Calculated properties

DFT-r2SCAN gives tin (space group I4_1/amd, tetragonal) (β-Sn-type lattice sheared on (010) toward [100], with every other stress component relaxed) a d(Sn–Sn) (most elongated Sn–Sn bond, shear strain γ = 0%) of 3.050 angstrom, a d(Sn–Sn) (most elongated Sn–Sn bond, shear strain γ = 1.4%) of 3.050 angstrom, a d(Sn–Sn) (most elongated Sn–Sn bond, shear strain γ = 3.5%) of 3.051 angstrom, a d(Sn–Sn) (most elongated Sn–Sn bond, shear strain γ = 7%) of 3.058 angstrom, a d(Sn–Sn) (most elongated Sn–Sn bond, shear strain γ = 10.5%) of 3.067 angstrom and a d(Sn–Sn) (most elongated Sn–Sn bond, shear strain γ = 12.2%) of 3.074 angstrom.